| compound | system | functional | remark | energy with respect to bulk wurtzite (P63mc) and gas-phase H2O at 0 K [meV per cation] | relative energy of the parent bulk structure with respect to wurtzite (P63mc) [meV per cation] |
|---|---|---|---|---|---|
| a free-standing (110) film of 10 cation layers cut from zinc blende (F-43m) GaN | indexed on a 4.5 × 4.5 × 4.5 Å cell, 2×2 cell, with 3 H2O taken up on each face per 57 Å² cell | r2SCAN+rVV10 | not checked against measurements | 29.0 | 13.6 |